Within RPBE on rescaled r²SCAN geometries, B at a vacancy trap on the Si sublattice of NbSi2 (niobium silicide) (P6222, hexagonal) (remark: not checked against measurements) is found to have a log₁₀(N_vac/N_host) for a trapped B fraction of 0.5 at T = 100 °C of -24.7, a log₁₀(N_vac/N_host) for a trapped B fraction of 0.5 at T = 400 °C of -14.3 and a log₁₀(N_vac/N_host) for a trapped B fraction of 0.5 at T = 800 °C of -9.5. Vacancy-trapped boron in Ni (Fm-3m, cubic) (ferromagnetic) was studied in PBEsol on rescaled RPBE geometries (remark: not checked against measurements), where its log₁₀(N_vac/N_host) for a trapped B fraction of 0.5 at T = 100 °C equals -18.4, its log₁₀(N_vac/N_host) for a trapped B fraction of 0.5 at T = 400 °C equals -11.1 and its log₁₀(N_vac/N_host) for a trapped B fraction of 0.5 at T = 800 °C equals -7.7. Within r²SCAN+rVV10 on rescaled r²SCAN geometries, B at a vacancy trap on the N sublattice of TiAlN2 (titanium aluminum nitride) (I41/amd, tetragonal) (remark: not checked against measurements) is found to have a log₁₀(N_vac/N_host) for a trapped B fraction of 0.5 at T = 100 °C of -84.4, a log₁₀(N_vac/N_host) for a trapped B fraction of 0.5 at T = 400 °C of -46.7 and a log₁₀(N_vac/N_host) for a trapped B fraction of 0.5 at T = 800 °C of -29.2. Within r²SCAN+rVV10 on rescaled r²SCAN geometries, B at a vacancy trap on the C sublattice of Ta2C (tantalum carbide) (P-3m1, trigonal) (remark: not checked against measurements) is found to have a log₁₀(N_vac/N_host) for a trapped B fraction of 0.5 at T = 100 °C of -44.8, a log₁₀(N_vac/N_host) for a trapped B fraction of 0.5 at T = 400 °C of -24.8 and a log₁₀(N_vac/N_host) for a trapped B fraction of 0.5 at T = 800 °C of -15.6.